First-principles data

| Crystal | Space group | Case | Theory | Remark | Result |
|---|---|---|---|---|---|
| diamond (C) | - | Zn in an interstitial position, with the pure elements as reservoirs | r2SCAN with HSE06 band edges | a lower state may be missing; not checked against measurements | formation energy with Fermi level in mid gap 18.54 eV; most stable charge with Fermi level in mid gap 0.00 e |
| rutile GeO2 | P42/mnm, no. 136 | Pd at the Ge position, with the pure elements as reservoirs | HSE06 | a hybrid suits this metal reservoir poorly; not checked against measurements | formation energy with Fermi level in mid gap 4.35 eV; most stable charge with Fermi level in mid gap 0.00 e; formation energy with Fermi level at valence band top (charge 0) 4.35 eV; formation energy with Fermi level at valence band top (charge -1) 7.25 eV |
| zinc-blende CdTe | F-43m | Bi on Te's site, with the pure elements as reservoirs | HSE06 | not checked against measurements | formation energy with Fermi level in mid gap 2.11 eV; most stable charge with Fermi level in mid gap -1 e; formation energy with Fermi level at valence band top (charge +1) 2.16 eV; formation energy with Fermi level at valence band top (charge 0) 2.30 eV; formation energy with Fermi level at valence band top (charge -1) 2.90 eV |
| cubic ordered In0.25Al0.75P | P-43m, no. 215 | Ru at the Al position, an ordered alloy, with the pure elements as reservoirs | r2SCAN with HSE06 band edges | not checked against measurements | formation energy with Fermi level in mid gap 2.61 eV; most stable charge with Fermi level in mid gap 0.00 e |